First-principles data

When the reaction [C2H3O2]* + MoOF4 → F* + [C2H3O2]MoOF3 at a full inhibitor layer of acetic acid (bound by AcOH + OH* → C2H3O2* + H2O; 3.4 per nm²), less one molecule per cell, on amorphous SiO$_2$ film surface with an areal OH density of 4.1/nm² (1.45 nm² supercell) is calculated with optB88-vdW//r2SCAN+rVV10 (remark: not checked against measurements; from a constrained structure, not a true saddle; one patch of a glass that a learned potential made; the slab has a lower form), the E$_{TS}$ − E(separated reactants) is -0.47 eV and the activation energy E$_a$ referenced to the adsorbed state is 0.54 eV.

When the reaction [C6H13S]* + Ru(EtCp)2 → EtCp* + [C6H13S]Ru(EtCp) (Ru(EtCp)2 = bis(ethylcyclopentadienyl)ruthenium) at a full inhibitor layer of hexanethiol (bound by HexSH → C6H13S* + ½ H2; 5.7 per nm²), less one molecule per cell, on clean (0001) facet of Ru (1.57 nm² supercell) is calculated with r2SCAN+rVV10 (remark: not checked against measurements; an inhibitor lifts off the surface, over an unknown barrier; includes a rearrangement of the surface; the top may be a constrained point on the way into the layer), the E$_{TS}$ − E(separated reactants) is 3.02 eV.

When the reaction N-H* + Ru(tmm)(CO)3 → N-Ru(CO)3(tmm·H)* (Ru(tmm)(CO)3 = tricarbonyl(trimethylenemethane)ruthenium) at a full inhibitor layer of dichlorodimethylsilane (bound by SiMe2Cl2 + H* → SiC2H6Cl* + HCl; 2.6 per nm²) on amorphous Si$_3$N$_4$ surface with 4.3 NH$_2$ nm⁻² and 4.3 NH nm⁻² (1.16 nm² supercell) is calculated with rev-vdW-DF2//r2SCAN+rVV10 (remark: not checked against measurements; from a constrained structure, not a true saddle; its edge-sharing tetrahedra may be unusually reactive; one patch of a glass that a learned potential made; the slab has a lower form), the E$_{TS}$ − E(separated reactants) is 2.24 eV, the activation energy E$_a$ referenced to the adsorbed state is 2.73 eV and the inhibitor-induced shift in transition-state energy (inhibited minus uninhibited surface, each at its best site) is 1.85 eV.

We ran HSE06-D3(BJ)//r2SCAN+rVV10 on the reaction O-H* + HfCl4 → O-HfCl3* + HCl at a full inhibitor layer of iodoethane (bound by EtI → C2H5* + I*; 1.7 per nm²), less one molecule per cell, on amorphous HfO$_2$ film surface with an areal OH density of 6.7/nm² (1.19 nm² supercell) (remark: not checked against measurements; one patch of a glass that a learned potential made) and found that its E$_{TS}$ − E(separated reactants) is -1.18 eV, its activation energy E$_a$ referenced to the adsorbed state is 1.54 eV, its inhibitor-induced shift in transition-state energy (inhibited minus uninhibited surface, each at its best site) is 0.59 eV, its reaction energy from the separated reactants to the adsorbed products is -1.91 eV and its E(separated products) − E(separated reactants) is -1.28 eV.

When the reaction Mo(MeCp)(CO)2(NO) → Mo(MeCp)(CO)(NO)* + CO (Mo(MeCp)(CO)2(NO) = dicarbonyl(methylcyclopentadienyl)(nitrosyl)molybdenum) at a full inhibitor layer of bis(dimethylamino)dimethylsilane (bound by SiMe2(NMe2)2 + H* → SiC4H12N* + C2H7N; 1.8 per nm²) on amorphous Al$_2$O$_3$ film surface with an areal OH density of 7.2/nm² (1.11 nm² supercell) is calculated with ωB97M-V//r2SCAN+rVV10 (remark: not checked against measurements; an unconfirmed saddle; one patch of a glass that a learned potential made; the slab has a lower form), the E$_{TS}$ − E(separated reactants) is 1.15 eV, the activation energy E$_a$ referenced to the adsorbed state is 1.86 eV and the inhibitor-induced shift in transition-state energy (inhibited minus uninhibited surface, each at its best site) is 1.34 eV.

We ran rev-vdW-DF2 on r2SCAN+rVV10 geometries on the reaction Si-O + H2O → Si-OH + H-O of one molecule with one Si-O bond in B- and P-doped silica glass with B:P:Si = 3:2:14 (simulated as Si$_{28}$B$_6$P$_4$O$_{75}$) (one bond chosen as representative, 1.61 Å long, coordination 4 O at the attacked Si and 2 Si at the leaving O, angle at that O 144°) (remark: barely checked against measurements; the glass is a bond-switching model; probably about 0.2 eV too low, to judge by coupled cluster on molecules) and found that its E$_{TS}$ (vs. free gas + empty glass) is 1.22 eV.

When the reaction APTES → Si(OEt)2(C3H8N)* + OEt* (APTES = (3-aminopropyl)triethoxysilane) on clean (110) facet of W (1.13 nm² supercell) is calculated with optB88-vdW//r2SCAN+rVV10 (remark: r2SCAN+rVV10 missed its lab check on barriers), the E$_{TS}$ − E(separated reactants) is -2.57 eV and the largest local barrier along the path, from an on-path minimum is 0.16 eV.

When the reaction Si-O + HF → Si-F + H-O of one molecule with one Si-O bond in borosilicate glass with four B to 15 Si (modelled as Si30B8O72) (at one 1.63 Å bond picked for a low transition state, with the attacked Si bonded to 4 O, and the leaving O to 2 Si at an angle of 133° to the bond) is calculated with r2SCAN on r2SCAN+rVV10 geometries (remark: barely checked against measurements; the glass is a bond-switching model; probably about 0.2 eV too low, to judge by coupled cluster on molecules), the E$_{TS}$ (vs. free gas + empty glass) is 0.69 eV and the reaction barrier measured from the molecule's most stable state beside the bond is 1.11 eV.